Simulation summary

ωB97M-V/SMD//B3LYP-D4 gives the second intermediate in the aqueous cleavage of the Ga-O bond of Ga(OH)F(H2O)-OGa(OH)2(H2O) (a cluster model of Ga2O3) by H2O2 (keeping its O-O bond) (3 further explicit waters, etchant at 1 mol/L, a path on which the metal first binds the new group; at this point: with the bond whole and a new group other than water on the metal) a Ga-O Wiberg bond order (bond to the leaving group) of 0.43, an intrinsic atomic orbital charge on the central Ga of 1.33 e and an intrinsic atomic orbital charge on the leaving O of -0.82 e.
ωB97M-V/SMD//B3LYP-D4 predicts that the first intermediate in the aqueous cleavage of the Ga-O bond of Ga(OH)2(H2O)-OSi(OH)3 (a cluster model of a silicate of Ga) by H3PO4 (3 further explicit waters, etchant at 1 mol/L, a path on which the metal first binds the new group; at this point: with the bond whole and a new group other than water on the metal) has a Ga-O Wiberg bond order (bond to the leaving group) of 0.61, an intrinsic atomic orbital charge on the central Ga of 1.36 e and an intrinsic atomic orbital charge on the leaving O of -1.02 e.